Crystal, System, Method, Remark, Solute-induced increase in specific grain boundary resistance [fΩ m²], Resistance-area product [fΩ m²], Mean probability of electron backscattering at the interface [%], Landauer conductance per unit area [×10¹⁵ S/m²]
Mn-doped Σ9 (221)[1-10] symmetric tilt grain boundary in fcc Rh, "substitutional at Rh site, 4.62 solute atoms/nm²", r2SCAN + Landauer transport, this method missed its lab check on pure metals' clean boundaries; what a magnetic solute adds depends strongly on the functional; may not be converged, 0.177, 0.581, 56.7, 0.9760